Cl$_{7}$CsPu$_{2}$ [Cmmm] | r2SCAN+U | EFG V$_{zz}$ (Cs) -3.88 ×10²¹ V/m² | electric field gradient asymmetry η at the cesium nucleus 0.67 | magnitude of the Cs quadrupole coupling constant 0.322 MHz | highest NQR transition frequency for Cs 0.066 MHz